Task: estimate the r²SCAN-D4//ωB97X-D3(BJ) result for the gas-phase ion-pair formation e⁻ + B(allyl)Cl2 → B(allyl)Cl⁺ + Cl⁻ + e⁻ (remark: not checked against measurements).
Answer: thermochemical onset at 0 K 8.11 eV

Task: estimate the ωB97M-V//ωB97X-D3(BJ) result for the gas-phase ion-pair formation e⁻ + Mo(cod)(CO) → Mo(cod)⁻ + CO⁺ + e⁻ (cod: 1,5-cyclooctadiene) (remark: not checked against measurements; a ground state's spin is unsure; spin-contaminated).
Answer: thermochemical onset at 0 K 15.11 eV

Q: What does r²SCAN-D4//ωB97X-D3(BJ) give for the gas-phase dissociative electron attachment e⁻ + SnH2(OMe)2 → SnH(OMe)2⁻ + H (remark: not checked against measurements)?
A: The thermochemical onset at 0 K is 0.45 eV.

Q: What does r²SCAN-D4//ωB97X-D3(BJ) give for the gas-phase dissociative ionization e⁻ + InCl2(OtBu) → InCl(OtBu)⁺ + Cl + 2 e⁻ (remark: not checked against measurements)?
A: The thermochemical onset at 0 K is 11.08 eV.

Task: estimate the r²SCAN-D4//ωB97X-D3(BJ) result for the gas-phase ion-pair formation e⁻ + IrCp(CO) → Ir(CO)⁺ + Cp⁻ + e⁻ (remark: not checked against measurements; a ground state's spin is unsure).
Answer: thermochemical onset at 0 K 10.26 eV

Task: estimate the r²SCAN-D4//ωB97X-D3(BJ) result for the gas-phase ion-pair formation e⁻ + AlCl2Br → AlCl2⁺ + Br⁻ + e⁻ (remark: not checked against measurements).
Answer: thermochemical onset at 0 K 8.82 eV

Task: estimate the ωB97M-V//ωB97X-D3(BJ) result for e + MoCl₄(NH₂) → NH₂ + MoCl₄+ + 2e (dissociative ionization, gas phase) (remark: not checked against measurements).
Answer: thermochemical onset at 0 K 11.01 eV

Task: estimate the ωB97M-V//ωB97X-D3(BJ) result for the gas-phase dissociative ionization e⁻ + TiOF2 → TiF2 + O⁺ + 2 e⁻ (remark: not checked against measurements).
Answer: thermochemical onset at 0 K 20.29 eV

Task: estimate the CCSD(T)//ωB97X-D3(BJ) result for the gas-phase dissociative electron attachment e⁻ + InMe(NMe2) → InMe + NMe2⁻ (remark: not checked against measurements).
Answer: thermochemical onset at 0 K 0.57 eV

Task: estimate the r²SCAN-D4//ωB97X-D3(BJ) result for the gas-phase dissociative ionization e⁻ + Al(MeCp)Me2 → AlMe2 + MeCp⁺ + 2 e⁻ (remark: not checked against measurements; a ground state's spin is unsure).
Answer: thermochemical onset at 0 K 11.00 eV

Q: What does ωB97M-V//ωB97X-D3(BJ) give for the gas-phase dissociative electron attachment e⁻ + AlMeCl2 → AlMeCl⁻ + Cl (remark: not checked against measurements)?
A: The thermochemical onset at 0 K is 3.59 eV.

Q: What does B2GP-PLYP-D3(BJ)//ωB97X-D3(BJ) give for the gas-phase dissociative ionization e⁻ + BH2(OSiMe3) → BH2⁺ + OSiMe3 + 2 e⁻ (remark: not checked against measurements)?
A: The thermochemical onset at 0 K is 14.74 eV.

Task: estimate the CCSD(T)//ωB97X-D3(BJ) result for the gas-phase electron-impact dissociative ionization e + ZrH₂F → ZrH₂⁺ + F + 2e (remark: not checked against measurements).
Answer: thermochemical onset at 0 K 13.97 eV

Task: estimate the r²SCAN-D4//ωB97X-D3(BJ) result for gas-phase dissociative attachment (e + V(OH)₃ → OH + V(OH)₂⁻) (remark: not checked against measurements; a ground state's spin is unsure).
Answer: thermochemical onset at 0 K 3.96 eV

Task: estimate the B2GP-PLYP-D3(BJ)//ωB97X-D3(BJ) result for the gas-phase electron-impact dissociative ionization SeO + e⁻ → O⁺ + Se + 2e⁻ (remark: not checked against measurements).
Answer: thermochemical onset at 0 K 17.99 eV

Q: What does CCSD(T)//ωB97X-D3(BJ) give for the gas-phase dissociative ionization e⁻ + nBuOH → nBu + OH⁺ + 2 e⁻ (parent molecule: 1-butanol)?
A: The thermochemical onset at 0 K is 16.89 eV.

Task: estimate the B2GP-PLYP-D3(BJ)//ωB97X-D3(BJ) result for the electron-attachment-induced cleavage of vapor-phase BH₂(NCO) into neutral BH(NCO) and the atomic hydrogen anion (remark: not checked against measurements).
Answer: thermochemical onset at 0 K 3.79 eV

Task: estimate the r²SCAN-D4//ωB97X-D3(BJ) result for the electron-attachment-induced cleavage of vapor-phase SnI₄ into neutral SnI₃ and the atomic iodine anion (remark: not checked against measurements).
Answer: thermochemical onset at 0 K -0.85 eV

Q: What does CCSD(T)//ωB97X-D3(BJ) give for the gas-phase electron-impact dissociative ionization IrOBr₂ + e⁻ → O⁺ + IrBr₂ + 2e⁻ (remark: not checked against measurements; a large triples correction)?
A: The thermochemical onset at 0 K is 17.86 eV.

Q: What does ωB97M-V//ωB97X-D3(BJ) give for the electron-attachment-induced cleavage of vapor-phase SiFI₂ into neutral SiFI and the atomic iodine anion (remark: not checked against measurements)?
A: The thermochemical onset at 0 K is -1.73 eV.

Q: What does B2GP-PLYP-D3(BJ)//ωB97X-D3(BJ) give for the gas-phase dissociative electron attachment e⁻ + Mo(NtBu)F2 → MoF2⁻ + NtBu (remark: not checked against measurements; a ground state's spin is unsure)?
A: The thermochemical onset at 0 K is 3.81 eV.

Task: estimate the B2GP-PLYP-D3(BJ)//ωB97X-D3(BJ) result for the gas-phase ion-pair dissociation e⁻ + GaFCl → GaCl⁺ + F⁻ + e⁻ (remark: not checked against measurements).
Answer: thermochemical onset at 0 K 9.58 eV

Q: What does ωB97M-V//ωB97X-D3(BJ) give for the gas-phase ion-pair formation e⁻ + RuMeCl3 → RuMeCl2⁺ + Cl⁻ + e⁻ (remark: not checked against measurements; a ground state's spin is unsure)?
A: The thermochemical onset at 0 K is 8.13 eV.

Task: estimate the B2GP-PLYP-D3(BJ)//ωB97X-D3(BJ) result for the gas-phase ion-pair formation e⁻ + InI → In⁺ + I⁻ + e⁻ (remark: not checked against measurements).
Answer: thermochemical onset at 0 K 6.13 eV